Crystal, System, Functional, Remark, Result
"thermal ALD of TiSi2 on Si-terminated C54-TiSi2(111) from Ti(CH3)2Cp2, then SiH3Cl", "doses: 10 Pa for 2 s then 100 Pa for 10 s, with 5 s purges", a mean-field microkinetic model on r2SCAN+rVV10//rev-vdW-DF2 (worse than guessing on published processes), "this model missed its lab check; the model has no sink for the precursor's carbon, so any that stays limits growth; saturation is unsure, as dense layers rebuild the surface; no growth of TiSi2, with solid SiC favoured; that may be false, as this functional puts deposition too far uphill", "net GPC (Si, 400 °C) 0.00 atoms/nm²; net GPC (Ti, 400 °C) 0.00 atoms/nm²"
"thermal ALD of WSi2 on Si-terminated tetragonal WSi2(112) from W(CO)6, then SiH3Cl", "doses: 10 Pa for 2 s then 100 Pa for 10 s, with 5 s purges", a mean-field microkinetic model on rev-vdW-DF2 (worse than guessing on published processes), "this model missed its lab check; growth from the precursor alone may be false; the model has no sink for the precursor's carbon, so any that stays limits growth; some by-products' volatility is assumed; saturation is unsure, as dense layers rebuild the surface; unlimited, CVD-like growth from an endless supply of gas, off the film's composition", "net GPC (Si, 400 °C) 25 atoms/nm²; net GPC (W, 400 °C) 26 atoms/nm²"